* As2CaMgRb2 [No. 115]: PET-OMat-S (machine-learned potential) C44 9.43 GPa, ν (Hill average) 0.235, longitudinal wave velocity of the polycrystalline aggregate 3.505 km/s, polycrystalline transverse sound velocity 2.062 km/s, θ_D from the mean sound velocity 213.2 K
* MgS3Te3Zn5 [No. 156]: DFT-PBEsol C44 18.17 GPa, ν (Hill average) 0.317, longitudinal wave velocity of the polycrystalline aggregate 4.272 km/s, polycrystalline transverse sound velocity 2.211 km/s, θ_D from the mean sound velocity 255.2 K
* Ag2GeHgSe4 [No. 82]: MACE-MPA-0 (machine-learned potential) C44 15.64 GPa, ν (Hill average) 0.376, longitudinal wave velocity of the polycrystalline aggregate 3.050 km/s, polycrystalline transverse sound velocity 1.359 km/s, θ_D from the mean sound velocity 150.9 K
* InZnZr2 [No. 123]: PET-OMAD-S (machine-learned potential) C44 72.70 GPa, ν (Hill average) 0.302, longitudinal wave velocity of the polycrystalline aggregate 4.554 km/s, polycrystalline transverse sound velocity 2.424 km/s, θ_D from the mean sound velocity 299.8 K
* AsLa2Pd2Si [No. 187]: PET-OMAD-S (machine-learned potential) C44 27.77 GPa, ν (Hill average) 0.368, longitudinal wave velocity of the polycrystalline aggregate 4.093 km/s, polycrystalline transverse sound velocity 1.871 km/s, θ_D from the mean sound velocity 225.2 K
* BaF6Mo [No. 166]: MACE-MPA-0 (machine-learned potential) (remark: doubtful: the cell is unstable against strain in DFT) C44 13.21 GPa, ν (Hill average) 0.326, longitudinal wave velocity of the polycrystalline aggregate 3.816 km/s, polycrystalline transverse sound velocity 1.940 km/s, θ_D from the mean sound velocity 255.7 K
* AuNa3O [No. 221]: WC C44 23.95 GPa, ν (Hill average) 0.245, longitudinal wave velocity of the polycrystalline aggregate 3.959 km/s, polycrystalline transverse sound velocity 2.301 km/s, θ_D from the mean sound velocity 286.2 K
* CdHgSTe [No. 160]: DFT-PBEsol C44 11.77 GPa, ν (Hill average) 0.366, longitudinal wave velocity of the polycrystalline aggregate 3.156 km/s, polycrystalline transverse sound velocity 1.450 km/s, θ_D from the mean sound velocity 157.3 K